Calculated properties

formula  system  functional  remark  G_ads (harmonic), 10 Pa, 200 °C [eV]  G_ads (harmonic), 10 Pa, 300 °C [eV]  G_ads (harmonic), 10 Pa, 400 °C [eV]
SiHF3 adsorbed on Si-terminated Mo3Si(110)  -  optB88-vdW//rev-vdW-DF2  the same calculation in rev-vdW-DF2 missed its lab check on binding energies  0.48  0.73  0.98
AlF2I on Al/Rh-terminated RhAl(110)  -  r²SCAN+rVV10//rev-vdW-DF2  the same calculation in rev-vdW-DF2 missed its lab check on binding energies; a pose with a barely broken bond is lower; some starts fell apart, so it may be short-lived  -0.92  -0.64  -0.37
Ni(acac)2 adsorbed on Ni/Si-terminated NiSi(111)  acac: acetylacetonate  rev-vdW-DF2  this method missed its lab check on binding energies; an adsorbed state has a lower form, perhaps behind a barrier  -0.91  -0.58  -0.26
MoOI2 adsorbed on the Mo (110) facet  -  RPBE//rev-vdW-DF2  the same calculation in rev-vdW-DF2 missed its lab check on binding energies; some starts fell apart, so it may be short-lived  -2.65  -2.34  -2.04
AlBr3 adsorbed on Al-terminated Al3Ta(110)  -  RPBE//rev-vdW-DF2  the same calculation in rev-vdW-DF2 missed its lab check on binding energies  -0.17  0.09  0.35
AlH2Br on Al-terminated Al3Ti(110)  -  r²SCAN+rVV10//rev-vdW-DF2  the same calculation in rev-vdW-DF2 missed its lab check on binding energies  -0.88  -0.61  -0.35
Al(CH3)3 adsorbed on the Rh (111) facet  -  optB88-vdW//rev-vdW-DF2  the same calculation in rev-vdW-DF2 missed its lab check on binding energies  -0.79  -0.52  -0.25
CH3CH2I adsorbed on Ru(0001)  -  rev-vdW-DF2  this method missed its lab check on binding energies  -0.22  0.02  0.26
Al(EtCp) adsorbed on Al/Ni-terminated NiAl(110)  -  RPBE//rev-vdW-DF2  the same calculation in rev-vdW-DF2 missed its lab check on binding energies  -0.26  0.01  0.29
SiH3Cl/RhSi(011) (MnP-type, Si-terminated, axes b < a < c)  -  rev-vdW-DF2  this method missed its lab check on binding energies; some starts fell apart, so it may be short-lived  0.55  0.78  1.01
CHCF adsorbed on the Ir (111) facet  -  r²SCAN+rVV10//rev-vdW-DF2  the same calculation in rev-vdW-DF2 missed its lab check on binding energies  -2.80  -2.54  -2.27
CpH adsorbed on Cu(111)  -  r²SCAN+rVV10//rev-vdW-DF2  the same calculation in rev-vdW-DF2 missed its lab check on binding energies  0.26  0.51  0.76